Crystal	Symmetry	System	Functional	Remark	Result
Ta4NbMoC3	P3m1	neutral Mo vacancy, 36-atom cell	GGA-PBEsol	-	DOS near EF (about ±0.4 eV) 0.405 states/eV per atom
RhAl₈	#139	(100) surface plane, film thickness 16.8 Å	SCAN+rVV10	-	WF 4.1 eV
EuAg₄In₈	#12	neutral missing In atom (site 2 of 4), supercell size: 26 atoms, reference: pure elements	GGA-PBEsol	-	defect formation energy 0.5 eV
Ga₄AlN₃P₂	#5	(100) surface plane, film thickness 11.5 Å	vdW-DF3-opt2	doubtful: it includes the strain energy of another functional's geometry	γ_surf 2.1 J/m2
Pt₂Ni	#139	(001) surface plane, film thickness 16.5 Å	rVV10	-	net magnetization 0.5 μB per atom
V₃C₂Si	#194	-	r2SCAN+SOC	-	DOS near EF (about ±0.4 eV) 0.665 states/eV per atom
Sr₃P₂	#164	-	r²SCAN	-	hole effective mass (harmonic mean over directions) 0.431 m0
La₃In₂	#71	-	MACE-MPA-0 (machine-learned potential)	-	volume 32 Å^3/atom